m-ZrO2, pair made of a lanthanum-for-zirconium substitution and a tantalum-for-zirconium substitution, charge +1, spin 1/2, about C1 symmetry, nucleus: O with 1 Ta at 2.02 Å, 1 Zr at 2.08 Å, 1 O at 2.09 Å and 1 La at 2.40 Å, 2.09 Å from the atom with the most spin
functional: HSE06
remark: a lower, rearranged state exists
PAW-sphere p spin population of the atom: 0.343 electrons

ferroelectric orthorhombic HfO2, pair made of a strontium-for-hafnium substitution and an yttrium-for-hafnium substitution, charge 0, spin 1/2, about C1 symmetry, nucleus: O with 3 Hf at 2.06 to 2.22 Å and 1 O at 2.33 Å, 2.33 Å from the atom with the most spin
functional: HSE06
remark: a lower, rearranged state exists; the electron may be partly the host's own
PAW-sphere p spin population of the atom: 0.199 electrons

sapphire (Al2O3), pair made of an yttrium-for-aluminum substitution and a zinc-for-aluminum substitution, charge +1, spin 1, about C1 symmetry, nucleus: O with 4 Al at 1.88 to 2.04 Å, 2.45 Å from the atom with the most spin
functional: HSE06
PAW-sphere p spin population of the atom: 0.131 electrons

wurtzite AlN [P63mc], osmium-for-aluminum substitution, charge +3, spin 1, about C3v symmetry, nucleus: N with 1 Os at 1.90 Å and 3 Al at 2.01 Å, 1.9 Å from the atom with the most spin
functional: HSE06
PAW-sphere p spin population of the atom: 0.107 electrons

ordered Hf0.5Zr0.5O2 [Pc], pair made of a tungsten-for-hafnium substitution and the oxygen self-interstitial, polar orthorhombic phase, Hf and Zr in alternate (001) planes, charge -1, spin 1/2, about C1 symmetry, nucleus: O with 1 W at 1.99 Å, 1 Hf at 2.11 Å and 1 Zr at 2.16 Å, part of the defect, 1.99 Å from the atom with the most spin
functional: HSE06
PAW-sphere p spin population of the atom: 0.027 electrons

beta-Ga2O3 [C2/m], Fe on Ga's site next to N on O's site, charge +1, spin 5/2, on the Ga site with 6 O at a mean 2.00 Å and the O site with 3 Ga at a mean 1.87 Å, about Cs symmetry, nucleus: O with 3 Ga at 1.82 to 2.06 Å and 1 Fe at 2.13 Å, 2.13 Å from the atom with the most spin, mean of 2 alike
functional: HSE06
PAW-sphere p spin population of the atom: 0.054 electrons